Task: estimate the r²SCAN result for a Zn atom (bonded to 4 O; 3.41 Å from the defect) at an O vacancy (charge +2; the missing O was bonded to 2 In and 2 Zn; nearest metals Zn at 2.0 Å, In at 2.4 Å, Zn at 2.6 Å, In at 2.9 Å and Zn at 3.3 Å) in amorphous In-Zn oxide (In:Zn = 1:5) (remark: such values missed their lab check; a learned potential made the glass).
Answer: quadrupole coupling C_Q of ⁶⁷Zn 22.2 MHz and field-gradient asymmetry η 0.49

Task: estimate the r²SCAN result for a Ga atom (bonded to 4 O; 2.97 Å from the defect) at an O vacancy holding one H (charge +1; as H on metal; the missing O was bonded to 3 Ga; nearest metals Ga at 1.6 Å, Ga at 2.8 Å, Ga at 3.0 Å, Ga at 3.1 Å and Ga at 3.3 Å) in Ga2O3 in the amorphous phase (remark: such values missed their lab check; a learned potential made the glass; the sign means little, as η is near 1).
Answer: quadrupole coupling C_Q of ⁷¹Ga 16.2 MHz and field-gradient asymmetry η 0.94